First-principles data

| crystal | system | method | remark | result |
|---|---|---|---|---|
| (111) surface of TiN with a full NH overlayer where the next nitrogen layer would lie | surface Ti atom (bonded to 3 N, and to O of the adsorbate; 0.7 Å above the adsorbate-free surface's top heavy atom) beside intact adsorbed OH, coverage 1.08 per nm² | r2SCAN on r2SCAN+rVV10 geometries | an idealized termination; a bond of the surface opens | ground-state QTAIM charge of Ti 2.11 e; net Bader charge of the core-ionized titanium atom, core-hole charge included 1.77 e |
| pristine C54 TiSi₂(001) | surface Ti atom (bonded to 8 Si, and to Br and Ti of the adsorbate; level with the adsorbate-free surface's top heavy atom; one of 2 alike) beside intact adsorbed TiBr4, coverage 0.64 per nm² | r2SCAN on r2SCAN+rVV10 geometries | the thin slab distorts; the surface is metastable, as it has a lower form; partly dissociated, with a bond stretched by over 18% | ground-state QTAIM charge of Ti 1.31 e; net Bader charge of the core-ionized titanium atom, core-hole charge included 0.90 e |
| titanium interstitial in amorphous Al₃O₃N | charge 0, mean over cells | DFT (r2SCAN) | a learned potential made the glass; charge or spin leaves the guest in some cells | Bader charge on the titanium (Ti) atom at the migration transition state 1.17 e; N↑ − N↓ at the saddle point of migration 2 μ_B; nearest-neighbour distance of Ti at the migration saddle point 1.94 angstrom; strain energy of the glass at the transition state of migration 7.21 eV |
| Ir(111), with a quarter layer of O in fcc hollows (2×2) | Ti atom (in I3Ti; bonded to 3 I, and to O and 2 Ir of the surface) of reacted TiI4 (split into I3Ti (on Ir and O) and I (on Ir)), coverage 0.98 per nm² | r2SCAN on r2SCAN+rVV10 geometries | other products may be lower | ground-state QTAIM charge of Ti 1.80 e; net Bader charge of the core-ionized titanium atom, core-hole charge included 1.46 e; increase in the adsorbate's Bader electron population with the core hole (an overestimate of the charge transfer) 1.16 |